DFT results

B3LYP-D4/C-PCM predicts that the fourth transition state in the aqueous cleavage of the Ge-O bond of Ge(OH)F2-OGe(OH)3 (a cluster model of GeO2) by HF (3 further explicit waters, etchant at 1 mol/L, associative path; at this point: H transfer) has a Ge–O distance to the leaving group of 2.104 Å and an imag. freq. (abs. value) of 519 1/cm.

r2SCAN-D4//ωB97X-D3(BJ) predicts that the dissociative attachment process e + RuH(PF3)2 → H⁻ + Ru(PF3)2 in the gas phase (remark: not checked against measurements; a ground state's spin is unsure) has an Eth (thermochemical, 0 K) of 2.16 eV.

PBE0-D3(BJ)//ωB97X-D3(BJ) predicts that the gas-phase dissociative ionization e⁻ + AlMe(acac) → Al(acac)⁺ + CH3 + 2 e⁻ (acac: acetylacetonato) (remark: not checked against measurements) has an Eth (thermochemical, 0 K) of 8.66 eV.

HSE gives a vacancy of S beside a vacancy of S across the layer in free-standing monolayer 2H-WS2 (remark: not checked against measurements) an E_f^0 referenced to α-sulfur of 5.94 eV, a formation energy at q = 0 under tungsten-rich conditions of 3.20 eV and a formation energy at q = 0 under sulfur-rich conditions of 5.94 eV.

ωB97M-V//ωB97X-D3(BJ) gives the gas-phase dissociation OEt⁺ (rearranged) → HCHO + CH3⁺ (parent molecule: ethoxyl radical) (remark: not checked against measurements) a D(0 K) of 4.06 eV.

GGA-PBEsol predicts that a free-standing (0001) nanofilm (thickness 1.19 nm) of hexagonal Co [P6_3/mmc] (6 ML thick) (remark: a lower magnetic state may have been missed) has an electronic density of states at the Fermi energy, N(EF) of 0.903 states/(eV atom).

HSE06-D3(BJ)//r2SCAN+rVV10 predicts that the ligand transfer F* + Sn(acac)2 → acac* + SnF(acac), which hands acac to a top Si atom (originally bonded to 3 N and 1 F) on F/NH-terminated β-Si3N4(0001) (6.0 F/nm², 6.0 NH/nm²) (surface unit cell of 1.50 nm²) (remark: not checked against measurements) has a reactant adsorption energy before reaction (negative means binding) of -0.81 eV, an energy of reaction from the isolated reactants to the adsorbed products, without desorption of -0.40 eV and an E_rxn for the most stable form of the surface found, isolated reactants to isolated products of 0.26 eV.

transition-state theory on optB88-vdW//r2SCAN+rVV10 gives Mo(CO)6 adsorbed on amorphous MoO3 with 4.1 OH per nm² (a model of molybdenum's native oxide) (1.46 nm² cell) (remark: not checked against measurements; one patch of a glass that a learned potential made) an Arrhenius parameter Ea of molecular desorption at 250 °C of 0.75 eV, a log10 of the rate constant for non-dissociative desorption in s⁻¹ at 150 °C of 8.0, a log10 of the rate constant for non-dissociative desorption in s⁻¹ at 250 °C of 9.7, a log10 of the rate constant for non-dissociative desorption in s⁻¹ at 350 °C of 10.9 and a log10 of the rate constant for non-dissociative desorption in s⁻¹ at 450 °C of 11.7.